First-principles data

## hydroxylated (101) surface of α-cristobalite SiO$_2$, 4.9 OH nm⁻², all single silanols, reaction O-Co(EtCp)* + H2O → O-Co(OH)* + EtCpH (co-reactant's ligand exchange; following O-H* + Co(EtCp)2 → O-Co(EtCp)* + EtCpH; the grafted Co is bonded to one O and one OH of the surface), 1.63 nm² cell
transition-state theory on HSE06-D3(BJ)//r2SCAN+rVV10 results
remark: r2SCAN+rVV10 missed its lab check on barriers; a spin crossing wasn't calculated; the products lie above the transition state
log10 of the gas-surface reaction rate in s⁻¹ per free site at a reactant gas pressure of 1 Torr and 100 °C: -0.9
log10 of the gas-surface reaction rate in s⁻¹ per free site at a reactant gas pressure of 1 Torr and 200 °C: -0.3
log10 of the gas-surface reaction rate in s⁻¹ per free site at a reactant gas pressure of 1 Torr and 300 °C: 0.1
log10 of the gas-surface reaction rate in s⁻¹ per free site at a reactant gas pressure of 1 Torr and 400 °C: 0.4